Calculated properties

PbInTe2 (R-3m), (01-15) surface | r2SCAN+rVV10 | WF: 4.32 eV
Zr$_3$AlC (Cmcm), (010) surface | r²SCAN | WF: 3.82 eV
LaAgSb$_2$ (P4/nmm), (112) surface | r2SCAN+rVV10 | WF: 4.19 eV
Ni$_2$N (P4/mmm), (100) surface, spin-restricted | r²SCAN | WF: 5.14 eV
MoSi2-type Ti$_2$Pd, (110) surface | r²SCAN | WF: 4.09 eV
Pd$_2$AgAl (P4/mmm), (103) surface | r²SCAN | WF: 4.58 eV
Ti$_2$Ge (Pnma), (110) surface | r²SCAN | WF: 3.87 eV
RbNi2Al9 (P6/mmm), (10-10) surface, no spin | r²SCAN | WF: 3.16 eV
ScZrSn (P63/mmc), (10-10) surface | r²SCAN | WF: 3.64 eV
Zr$_4$SiC$_2$ (Cmcm), (130) surface | r²SCAN | WF: 3.79 eV
Hf$_3$Ge (P4$_2$/n), (120) surface | r²SCAN | WF: 3.76 eV
Ta6W (R-3), (32-51) surface | PBEsol | WF: 4.32 eV
CaSmGa (Pnma), (101) surface | r²SCAN | WF: 3.09 eV
LiZr$_2$Te$_4$ (P2/m), (001) surface | r2SCAN+rVV10 | WF: 3.33 eV
BiTeSe$_4$ (P2/m), (11-1) surface | r2SCAN+rVV10 | WF: 5.12 eV
HfZr$_2$O (C2/c), (30-1) surface | r²SCAN | WF: 3.15 eV
ZrTiTe$_4$ (P2/m), (001) surface | vdW-DF3-opt2 | WF: 5.11 eV
Ni$_2$Ga$_3$ (P-3m1), (01-11) surface, spin-restricted | r²SCAN | WF: 4.50 eV
Sc$_3$IrO (Cmcm), (010) surface | r2SCAN+rVV10 | WF: 3.52 eV
AuCu3-type YIn$_3$, (221) surface | LDA | WF: 4.09 eV
TiTe$_3$ (P2$_1$/m), (10-1) surface | rev-vdW-DF2 | WF: 4.85 eV
ScTeSe4 (C2/m), (110) surface | r2SCAN+rVV10 | WF: 4.93 eV
V$_3$GeC (Cmcm), (130) surface | r2SCAN+rVV10 | WF: 4.60 eV
HfTe$_2$ (P-3m1), (0001) surface | vdW-DF3-opt2 | WF: 4.98 eV